| Crystal | System | Method | Remark | Mean adsorption energy per O atom (O taken from gaseous H2O minus H2, negative if exothermic) [eV] |
|---|---|---|---|---|
| a layer of atomic O on the Rh(111) surface | 14.2 O atoms/nm² | rev-vdW-DF2 | this method missed its lab check on pure metals | 0.87 |
| layer of atomic O on the Si-terminated MnP-type RhSi(011) surface | lattice parameters b < a < c, 10.1 O atoms per nm² | RPBE on rescaled rev-vdW-DF2 geometries | the same calculation in rev-vdW-DF2 missed its lab check on pure metals; the layer reconstructs the surface, and other reconstructions may be lower; metastable, as a structure with a displaced host atom lies over 1 eV lower | 0.12 |
| atomic O adlayer on the Si/Ti-terminated Ti5Si3(0001) surface | O coverage of 4.2 atoms/nm² | RPBE on rescaled rev-vdW-DF2 geometries | the same calculation in rev-vdW-DF2 missed its lab check on pure metals | -1.77 |